Computed values

1. Tl3BO3 (P63/m), Zn substituting for B, 1 in 4: mBEEF (remark: doubtful: the moment doesn't fit the electron count, so bands are partly filled on this k-mesh) net spin magnetization integrated over the cell 0.555 μB, largest local magnetic moment (spin contribution) 0.038 μB
2. orthorhombic ordered Mg0.4Cd0.6S (Imm2), neutral Cd monovacancy (V_{Cd}) (site 1 of 2), 30 atoms per supercell: r²SCAN+D3(BJ) (remark: doubtful: the moment doesn't fit the electron count, so bands are partly filled on this k-mesh) net spin magnetization integrated over the cell 1.667 μB, largest local magnetic moment (spin contribution) 0.289 μB
3. O12 Sc6 W1 (R-3, rhombohedral), Na atom occupying a Sc lattice site, x_Na = 16.7%: r²SCAN net spin magnetization integrated over the cell 2 μB, largest local magnetic moment (spin contribution) 0.602 μB
4. tetragonal Ag2Cu2TiS4 (silver copper titanium sulfide) (I-42m), Al incorporated on the Ti sublattice (Al_{Ti}), 1 out of 4: HSE (remark: doubtful) net spin magnetization integrated over the cell 1 μB
5. orthorhombic Sr3Sn2O7 (strontium tin oxide) (Cmcm), In incorporated on the Sr sublattice (In_{Sr}) (5-fold site), 1 out of 6: GGA-PBEsol (remark: doubtful) net spin magnetization integrated over the cell 0.248 μB, largest local magnetic moment (spin contribution) 0.069 μB
6. orthorhombic MgZrTiO5 (magnesium zirconium titanium oxide) (Cmc21), N incorporated on the O sublattice (N_{O}) (site 5 of 5), with 3.33% nitrogen: GGA-PBEsol net spin magnetization integrated over the cell 1 μB, largest local magnetic moment (spin contribution) 0.591 μB
7. TiRuAl2 (F-43m), neutral Ru-on-Al antisite (next to 4 Al and 4 Ru), 32-atom cell: LDA+SOC (remark: doubtful: the moment doesn't fit the electron count, so bands are partly filled on this k-mesh) net spin magnetization integrated over the cell 3.368 μB, largest local magnetic moment (spin contribution) 0.916 μB, largest orbital moment magnitude on any atom 0.130 μB
8. orthorhombic barium manganese fluoride (Cmc21), Fe incorporated on the Mn sublattice (Fe_{Mn}), 1 out of 4: GGA-PBEsol (remark: not the ground state) net spin magnetization integrated over the cell 19 μB, largest local magnetic moment (spin contribution) 4.284 μB
9. orthorhombic Ag2FeSnS4 (silver iron tin sulfide) (Fmm2), Bi incorporated on the Sn sublattice (Bi_{Sn}), 1 out of 4: HSE (remark: doubtful) net spin magnetization integrated over the cell 0.000 μB, largest local magnetic moment (spin contribution) 3.518 μB
10. rhombohedral InSnBr3 (indium tin bromide) (R3c), Mn incorporated on the In sublattice (Mn_{In}), 1 out of 6: LDA (remark: doubtful: the moment doesn't fit the electron count, so bands are partly filled on this k-mesh) net spin magnetization integrated over the cell 4.633 μB, largest local magnetic moment (spin contribution) 4.420 μB
11. thortveitite-type In2Ge2O7 (C2/m), Nb substituting for In, 1 in 6: GGA-PBEsol (remark: doubtful) net spin magnetization integrated over the cell 0.122 μB, largest local magnetic moment (spin contribution) 0.034 μB
12. tetragonal AgBaFTe (P4/nmm), Cd incorporated on the Ag sublattice (Cd_{Ag}), with 25% cadmium: SOGGA (remark: doubtful) net spin magnetization integrated over the cell 0.139 μB, largest local magnetic moment (spin contribution) 0.026 μB
13. trigonal Cd2HgZn3Se6 (cadmium mercury zinc selenide) (P3m1), neutral interstitial H atom (H_{i}), 36 atoms per supercell: r²SCAN (remark: doubtful: the moment doesn't fit the electron count, so bands are partly filled on this k-mesh) net spin magnetization integrated over the cell 0.778 μB, largest local magnetic moment (spin contribution) 0.126 μB
14. triclinic CuK6O8Si2 (P-1), S incorporated on the O sublattice (S_{O}) (site 3 of 4), with 12.5% sulfur: PBEsol+SOC net spin magnetization integrated over the cell 0.999 μB, largest local magnetic moment (spin contribution) 0.469 μB, largest orbital moment magnitude on any atom 0.018 μB
15. triclinic Cu3Ge5K2O14 (P-1), Pb incorporated on the Ge sublattice (Pb_{Ge}) (site 3 of 3), 1 out of 5: GGA-PBEsol net spin magnetization integrated over the cell 3 μB, largest local magnetic moment (spin contribution) 0.605 μB
16. tetragonal Ba3In2O4S2 (I4/mmm), neutral S monovacancy (V_{S}), 33 atoms per supercell: GGA-PBEsol (remark: doubtful) net spin magnetization integrated over the cell 0.312 μB, largest local magnetic moment (spin contribution) 0.029 μB
17. LuBiO4 (C2/c), N substituting for O (3-fold site), 1 in 16: r²SCAN net spin magnetization integrated over the cell 1 μB, largest local magnetic moment (spin contribution) 0.757 μB
18. trigonal CaZnO2 (calcium zinc oxide) (P3121), Ag incorporated on the Zn sublattice (Ag_{Zn}), 1 out of 9: WC net spin magnetization integrated over the cell 1 μB, largest local magnetic moment (spin contribution) 0.307 μB
19. Y3VO7 (C2221), neutral Y vacancy (6-fold site), 44-atom cell: r²SCAN+rVV10 net spin magnetization integrated over the cell 3 μB, largest local magnetic moment (spin contribution) 0.679 μB
20. Co7Si (Fm-3m), Sb substituting for Si, 1 in 4: optB88-vdW (remark: doubtful) net spin magnetization integrated over the cell 35 μB
21. zircon scandium vanadate, Pt incorporated on the Sc sublattice (Pt_{Sc}), 1 out of 6: GGA-PBEsol net spin magnetization integrated over the cell 1 μB, largest local magnetic moment (spin contribution) 0.492 μB
22. tetragonal AsBiCs2Sr2 (P4mm), Sn incorporated on the Bi sublattice (Sn_{Bi}), 1 out of 4: MS0 net spin magnetization integrated over the cell 0.997 μB, largest local magnetic moment (spin contribution) 0.295 μB
23. orthorhombic gallium vanadate (Cmcm), Ge incorporated on the Ga sublattice (Ge_{Ga}), 1 out of 6: WC net spin magnetization integrated over the cell 0.998 μB, largest local magnetic moment (spin contribution) 0.235 μB
24. trigonal Cd5HgS2Te4 (P3m1), Bi incorporated on the Te sublattice (Bi_{Te}) (site 4 of 4), 1 out of 12: r²SCAN (remark: doubtful: the moment doesn't fit the electron count, so bands are partly filled on this k-mesh) net spin magnetization integrated over the cell 0.556 μB, largest local magnetic moment (spin contribution) 0.130 μB